First-principles data

At the HSE06 level, V5Mo (space group C2/m) shows a theoretical band gap of 0.00 eV.